We ran r²SCAN on hcp-Ti STGB (10-11)[1-210] with Cd solute (solute on the Ti site 2.1 Å away from the interface plane, boundary area of 0.78 nm² per solute atom) (remark: this method missed its lab check) and found that its segregation energy from a substitutional site in bulk Ti (negative if bound) is -0.11 eV.